Calculated properties

amorphous InGaZnO4 (cooled at 270 K/ps), O atom (bonded to 1 In, 2 Ga and 1 Zn; 2.88 Å from the defect) at interstitial H (charge -1; as H on metal; nearest metals Zn at 1.6 Å, In at 2.1 Å, Ga at 2.3 Å, Ga at 2.9 Å and Ga at 3.0 Å) by LAK on r2SCAN geometries (remark: such values missed their lab check; a learned potential made the glass; usually not the lowest form at this charge) => ¹⁷O quadrupolar coupling constant C_Q -3.00 MHz